Computed values

Calculations on Ti6Sr2O13 [#12] with r2SCAN+U yield a bulk modulus B0 of 134 GPa.
With hybrid DFT (HSE06), we obtain for Bi2O2Se (bismuth oxyselenide) [#139] a calculated min. direct gap of 2.20 eV.
With r2SCAN+rVV10, we obtain for BiIrS [P213] a cell volume per atom of 19 A^3/atom.
Calculations on Ti2GeN [#194] with DFT (r2SCAN) yield a crystallographic density Dx of 5.94 g/cm3, an energy relative to the most stable decomposition products of 23 meV/atom, a cohesive energy of 5.80 eV atom⁻¹ and a N(EF) of 0.50 per eV per atom.